Computed values

Formula  Symmetry  Theory  Result
Ga3Mg2Rh4  C2/m  r2SCAN  Rh 4d PDOS at EF (states/eV/Rh atom) 0.36; Ga 4s PDOS at EF (states/eV/Ga atom) 0.052; Ga 4p PDOS at EF (states/eV/Ga atom) 0.23
Zr2CN  P4/mmm  r2SCAN  Zr 4d PDOS at EF (states/eV/Zr atom) 0.33; C 2p PDOS at EF (states/eV/C atom) 0.14; N 2p PDOS at EF (states/eV/N atom) 0.096
Ge2Ni2Yb  I4/mmm  r2SCAN  Yb 5d PDOS at EF (states/eV/Yb atom) 0.49; Yb 4f PDOS at EF (states/eV/Yb atom) 1.30; Ni 3d PDOS at EF (states/eV/Ni atom) 0.77; Ge 4s PDOS at EF (states/eV/Ge atom) 0.038; Ge 4p PDOS at EF (states/eV/Ge atom) 0.39
AlAu5Cu2  Pbam  r2SCAN  Cu 3d PDOS at EF (states/eV/Cu atom) 0.11; Au 5d PDOS at EF (states/eV/Au atom) 0.085; Al 3p PDOS at EF (states/eV/Al atom) 0.41
H3LiRh  Pm-3m  r2SCAN  Rh 4d PDOS at EF (states/eV/Rh atom) 0.39; H 1s PDOS at EF (states/eV/H atom) 0.050
Mg2Cu3Ga2  C2/m  r2SCAN  Cu 3d PDOS at EF (states/eV/Cu atom) 0.074; Ga 4s PDOS at EF (states/eV/Ga atom) 0.048; Ga 4p PDOS at EF (states/eV/Ga atom) 0.41
Bi2Pd2Sr  P21/m  r2SCAN+rVV10  Sr 4d PDOS at EF (states/eV/Sr atom) 0.33; Pd 4d PDOS at EF (states/eV/Pd atom) 0.26; Bi 6s PDOS at EF (states/eV/Bi atom) 0.044; Bi 6p PDOS at EF (states/eV/Bi atom) 0.47
Rb2HgZn3F12  P21/m  r2SCAN  Hg 5d PDOS at EF (states/eV/Hg atom) 0.74; Zn 3d PDOS at EF (states/eV/Zn atom) 0.33; F 2p PDOS at EF (states/eV/F atom) 0.29
FeNiAl5  Amm2  r2SCAN  Fe 3d PDOS at EF (states/eV/Fe atom) 0.58; Ni 3d PDOS at EF (states/eV/Ni atom) 0.14; Al 3p PDOS at EF (states/eV/Al atom) 0.090
PtInAl  Pnma  r2SCAN  Pt 5d PDOS at EF (states/eV/Pt atom) 0.21; In 5s PDOS at EF (states/eV/In atom) 0.10; In 5p PDOS at EF (states/eV/In atom) 0.24; Al 3p PDOS at EF (states/eV/Al atom) 0.26
Ga2In4La3  C2/m  r2SCAN  La 5d PDOS at EF (states/eV/La atom) 0.97; La 4f PDOS at EF (states/eV/La atom) 0.064; In 5s PDOS at EF (states/eV/In atom) 0.013; In 5p PDOS at EF (states/eV/In atom) 0.24; Ga 4s PDOS at EF (states/eV/Ga atom) 0.011; Ga 4p PDOS at EF (states/eV/Ga atom) 0.20
Sr2NiRh4As3  P-4m2  r2SCAN  Sr 4d PDOS at EF (states/eV/Sr atom) 0.35; Ni 3d PDOS at EF (states/eV/Ni atom) 0.76; Rh 4d PDOS at EF (states/eV/Rh atom) 0.56; As 4s PDOS at EF (states/eV/As atom) 0.028; As 4p PDOS at EF (states/eV/As atom) 0.45
Ga3Ir4La2Sn  P-4m2  r2SCAN  La 5d PDOS at EF (states/eV/La atom) 0.57; La 4f PDOS at EF (states/eV/La atom) 0.093; Ir 5d PDOS at EF (states/eV/Ir atom) 0.40; Ga 4s PDOS at EF (states/eV/Ga atom) 0.056; Ga 4p PDOS at EF (states/eV/Ga atom) 0.32; Sn 5s PDOS at EF (states/eV/Sn atom) 0.046
CaMg4Pd  Pmma  r2SCAN  Ca 3d PDOS at EF (states/eV/Ca atom) 0.71; Pd 4d PDOS at EF (states/eV/Pd atom) 0.096
B6CrY2  Pbam  r2SCAN  Y 4d PDOS at EF (states/eV/Y atom) 0.37; Cr 3d PDOS at EF (states/eV/Cr atom) 0.77; B 2p PDOS at EF (states/eV/B atom) 0.084
Ba3LaTe6Y2  C2/m  r2SCAN+rVV10  Ba 5d PDOS at EF (states/eV/Ba atom) 0.55; La 5d PDOS at EF (states/eV/La atom) 1.14; La 4f PDOS at EF (states/eV/La atom) 0.17; Y 4d PDOS at EF (states/eV/Y atom) 1.02; Te 5s PDOS at EF (states/eV/Te atom) 0.003; Te 5p PDOS at EF (states/eV/Te atom) 0.063
S8TaTi3  R-3m  r2SCAN+rVV10  Ti 3d PDOS at EF (states/eV/Ti atom) 0.82; Ta 5d PDOS at EF (states/eV/Ta atom) 0.91; S 3p PDOS at EF (states/eV/S atom) 0.11
Sc3Se6Y2  C2/m  r2SCAN  Y 4d PDOS at EF (states/eV/Y atom) 0.66; Sc 3d PDOS at EF (states/eV/Sc atom) 1.04; Se 4p PDOS at EF (states/eV/Se atom) 0.068
Hf4Ir2Mn  R-3m  r2SCAN  Hf 5d PDOS at EF (states/eV/Hf atom) 0.51; Mn 3d PDOS at EF (states/eV/Mn atom) 0.51; Ir 5d PDOS at EF (states/eV/Ir atom) 0.17
BaLa2N4V  Cmcm  r2SCAN  Ba 5d PDOS at EF (states/eV/Ba atom) 0.46; La 5d PDOS at EF (states/eV/La atom) 0.52; La 4f PDOS at EF (states/eV/La atom) 0.061; V 3d PDOS at EF (states/eV/V atom) 1.07; N 2p PDOS at EF (states/eV/N atom) 0.089
CaCuGe2Rh  I-4m2  r2SCAN  Ca 3d PDOS at EF (states/eV/Ca atom) 0.38; Rh 4d PDOS at EF (states/eV/Rh atom) 0.90; Cu 3d PDOS at EF (states/eV/Cu atom) 0.19; Ge 4s PDOS at EF (states/eV/Ge atom) 0.045; Ge 4p PDOS at EF (states/eV/Ge atom) 0.45
Co4S8Zn  F-43m  r2SCAN  Zn 3d PDOS at EF (states/eV/Zn atom) 0.068; Co 3d PDOS at EF (states/eV/Co atom) 1.15; S 3p PDOS at EF (states/eV/S atom) 0.83
V12RuSi3  Pmmm  r2SCAN  V 3d PDOS at EF (states/eV/V atom) 0.99; Ru 4d PDOS at EF (states/eV/Ru atom) 0.34; Si 3p PDOS at EF (states/eV/Si atom) 0.12
Al2Cu15La2  R-3m  r2SCAN  La 5d PDOS at EF (states/eV/La atom) 1.34; La 4f PDOS at EF (states/eV/La atom) 0.082; Cu 3d PDOS at EF (states/eV/Cu atom) 0.15; Al 3p PDOS at EF (states/eV/Al atom) 0.75